Simulation summary

formula, case, theory, remark, result
amorphous In-Ga-Zn oxide (In:Ga:Zn = 2:3:1), "O atom (bonded to 2 In and 1 Ga; 3.46 Å from the defect) at interstitial H (charge +1; as a hydroxyl; nearest metals Zn at 2.5 Å, Ga at 2.6 Å, In at 2.6 Å, In at 2.7 Å and In at 2.7 Å)", HSE06 on r2SCAN geometries, such values missed their lab check; a learned potential made the glass, quadrupole coupling C_Q of ¹⁷O 6.65 MHz
non-crystalline Ga-Zn oxide of metal composition Ga:Zn = 2:1, "O atom (bonded to 3 Ga; 2.57 Å from the defect) at interstitial H (charge -1; as H on metal; nearest metals Ga at 1.6 Å, Ga at 2.0 Å, Ga at 2.5 Å, Ga at 3.1 Å and Zn at 3.4 Å)", LAK on r2SCAN geometries, such values missed their lab check; a learned potential made the glass; usually not the lowest form at this charge, quadrupole coupling C_Q of ¹⁷O 5.55 MHz
amorphous In-Ga-Zn-O (In:Ga:Zn = 3:2:1), "O atom (bonded to 1 In, 1 Ga and 1 Zn; 3.99 Å from the defect) at interstitial H (charge +1; as a hydroxyl; nearest metals Zn at 2.4 Å, In at 2.5 Å, Zn at 2.5 Å, Ga at 2.6 Å and Zn at 2.7 Å)", DFT (r2SCAN), such values missed their lab check; a learned potential made the glass, quadrupole coupling C_Q of ¹⁷O 5.42 MHz; field-gradient asymmetry η 0.64
amorphous In-Ga-Zn-O (In:Ga:Zn = 1:1:4), "O atom (bonded to 4 Zn; 3.71 Å from the defect) at an O vacancy holding one H (charge +1; as H on metal; the missing O was bonded to 1 Ga and 2 Zn; nearest metals Ga at 1.8 Å, Zn at 2.1 Å, Zn at 2.8 Å, Zn at 3.2 Å and Zn at 3.3 Å)", DFT (r2SCAN), such values missed their lab check; a learned potential made the glass, quadrupole coupling C_Q of ¹⁷O -2.20 MHz; field-gradient asymmetry η 0.16
non-crystalline In-Ga oxide of metal composition In:Ga = 2:1, "O atom (neighbours Ga at 1.88 Å (which has 5 O), In at 2.06 Å (5 O), In at 2.29 Å (6 O), In at 2.39 Å (6 O); 2.56 Å from the defect) at interstitial H (charge -1; as H on metal; nearest metals In at 1.7 Å, Ga at 2.6 Å, In at 2.8 Å, In at 3.0 Å and In at 3.4 Å)", DFT (r2SCAN), "such values missed their lab check; a learned potential made the glass; usually not the lowest form at this charge; includes a lasting rearrangement of the glass; the sign means little, as η is near 1", quadrupole coupling C_Q of ¹⁷O -2.89 MHz; field-gradient asymmetry η 0.98
non-crystalline Ga-Zn oxide of metal composition Ga:Zn = 1:1, "O atom (bonded to 4 Zn; 2.95 Å from the defect) at an O vacancy (charge 0; the missing O was bonded to 2 Ga and 2 Zn; nearest metals Ga at 1.2 Å, Ga at 1.6 Å, Zn at 2.4 Å, Zn at 2.4 Å and Zn at 3.4 Å)", LAK on r2SCAN geometries, such values missed their lab check; a learned potential made the glass, quadrupole coupling C_Q of ¹⁷O 2.58 MHz
amorphous Ga-Zn oxide (Ga:Zn = 1:5), "O atom (bonded to 3 Zn at 1.89 to 1.91 Å), defect-free, quenched sample 3", DFT (r2SCAN), such values missed their lab check; a learned potential made the glass, quadrupole coupling C_Q of ¹⁷O 4.74 MHz; field-gradient asymmetry η 0.32
amorphous In-Ga-Zn-O (In:Ga:Zn = 2:1:1), "O atom (bonded to 2 In, 1 Ga and 1 Zn; 2.78 Å from the defect) at an O vacancy with one H 3.7 Å away (charge -1; as H on metal; the missing O was bonded to 1 In, 1 Ga and 1 Zn; the metals nearest to the vacant site are In at 2.2 Å, In at 2.6 Å, Ga at 3.3 Å, Zn at 3.6 Å and Ga at 3.8 Å)", DFT (r2SCAN), "such values missed their lab check; a learned potential made the glass; it may ionize in a larger cell; metals trap two of the electrons, and in HSE06 such forms are almost never as stable as charge +1; includes a lasting rearrangement of the glass", quadrupole coupling C_Q of ¹⁷O 3.36 MHz; field-gradient asymmetry η 0.54
amorphous In-Ga-Zn-O (In:Ga:Zn = 1:3:6), "O atom (bonded to 1 In, 1 Ga and 2 Zn; 3.51 Å from the defect) at an O vacancy (charge 0; the missing O was bonded to 1 Ga and 3 Zn; nearest metals Ga at 1.4 Å, Zn at 1.7 Å, Zn at 1.8 Å, Zn at 2.5 Å and Zn at 3.5 Å)", HSE06 on r2SCAN geometries, such values missed their lab check; a learned potential made the glass, quadrupole coupling C_Q of ¹⁷O 3.68 MHz
amorphous Ga-Zn oxide (Ga:Zn = 5:1), "O atom (bonded to 3 Ga; 3.73 Å from the defect) at interstitial H (charge +1; as a hydroxyl; nearest metals Ga at 2.4 Å, Zn at 2.5 Å, Zn at 2.5 Å, Ga at 2.6 Å and Ga at 2.8 Å)", HSE06 on r2SCAN geometries, such values missed their lab check; a learned potential made the glass, quadrupole coupling C_Q of ¹⁷O 5.49 MHz
amorphous In-Ga-Zn-O (In:Ga:Zn = 1:4:1), "O atom (bonded to 3 Ga and 1 Zn; 3.91 Å from the defect) at an O vacancy (charge +2; the missing O was bonded to 1 In and 3 Ga; nearest metals Ga at 2.1 Å, Ga at 2.2 Å, Ga at 2.3 Å, In at 2.5 Å and Ga at 3.1 Å)", HSE06 on r2SCAN geometries, such values missed their lab check; a learned potential made the glass; includes a lasting rearrangement of the glass, quadrupole coupling C_Q of ¹⁷O 2.17 MHz
non-crystalline In-Zn oxide of metal composition In:Zn = 1:2, "O atom (bonded to 3 In and 1 Zn; 3.52 Å from the defect) at interstitial H (charge +1; as a hydroxyl; nearest metals Zn at 2.3 Å, In at 2.5 Å, In at 2.6 Å, In at 2.8 Å and In at 2.9 Å)", HSE06 on r2SCAN geometries, "such values missed their lab check; a learned potential made the glass; the sign means little, as η is near 1", quadrupole coupling C_Q of ¹⁷O 1.99 MHz